Calculated properties

1. Co-Pt compound Co2Pt, (001) thin film, approximately 11 Å thick, with Ni on the outermost Co sites: WC work function 4.9 eV
2. Sc5RhGa4 in P4/mmm, (110) surface, 9.3 Å film: r2SCAN+SOC work function 3.8 eV
3. tin telluride (Sn3Te) in No. 123, (1 1 0) surface plane, 6.1 Å slab: DFT-r2SCAN work function 4.6 eV
4. lanthanum hafnium arsenide (La4HfAs5) in No. 79, (1 0 0) surface plane, 14.1 Å slab: HISS work function 3.2 eV
5. FePTe in P21/c, (001) surface, 13.7 Å film: DFT-PBEsol work function 4.7 eV
6. Ca-Sn compound Ca3Sn in No. 176, (10-11) surface plane, 12.4 Å slab: HSEsol work function 3.3 eV
7. zinc indium antimonide (Zn2InSb2) in No. 164, (11-20) surface plane, 8.6 Å slab: DFT-r2SCAN work function 4.8 eV
8. Sc3AuAl2 in P4/mmm, (110) surface, 12.0 Å film: AM05 work function 3.5 eV
9. hafnium manganese phosphide (HfMn2P2) in No. 139, (1 0 0) surface plane, 5.7 Å slab: DFT-HSE06 work function 4.1 eV
10. V-Co compound V7Co6 in No. 166, (10-11) surface plane, 4.0 Å slab: r2SCAN+rVV10 work function 4.3 eV
11. TaHf2SSe5 in No. 8, atomically thin sheet, 2 ML: BEEF-vdW (remark: doubtful) work function 5.2 eV
12. lithium scandium iridium antimonide (LiScIrSb) in No. 216, (1 1 0) surface plane, 4.5 Å slab: vdW-DF-C09 work function 2.1 eV
13. Rh-Cu compound RhCu5 in No. 123, (1 1 0) surface plane, 7.3 Å slab: DFT-HSE06 work function 4.6 eV
14. Ag2GaS3 in Cc, (010) surface, 6.0 Å film: DFT-HSE06 work function 6.7 eV
15. Mg-Rh compound Mg2Rh in No. 189, (10-10) surface plane, 19.4 Å slab: DFT-HSE06 work function 3.7 eV
16. Mg-Ag-Zn compound MgAg3Zn3, (0001) thin film, thickness: approx. 9 Å, indexing: ordered cell: DFT-PBEsol work function 4.5 eV
17. Ir-Al compound IrAl3 in No. 63, (0 0 1) surface plane, 16.9 Å slab: vdW-DF2 work function 4.1 eV
18. barium iridium arsenide (BaIr2As2) in No. 139, (1 0 0) surface plane, 4.0 Å slab: DFT-r2SCAN work function 4.4 eV
19. Ta4CoP in P4/mcc, (101) surface, 3.8 Å film: HSEsol work function 4.2 eV
20. Hf2Ta3VC6 in C2/m, (100) surface, 14.1 Å film: DFT-HSE06 work function 3.4 eV
21. Hf-V-Ga compound HfVGa in No. 129, (1 0 0) surface plane, 5.5 Å slab: DFT-r2SCAN work function 3.9 eV
22. silver palladium oxide (Ag2PdO2) in No. 71, (0 1 0) surface plane, 9.0 Å slab: DFT-r2SCAN work function 4.9 eV
23. indium bismuth telluride (In3BiTe4) in No. 139, (1 0 0) surface plane, 15.6 Å slab: DFT-PBEsol work function 4.3 eV
24. Ir-Rh compound Ir2Rh in No. 164, (0001) surface plane, 13.2 Å slab: r2SCAN+SOC work function 5.5 eV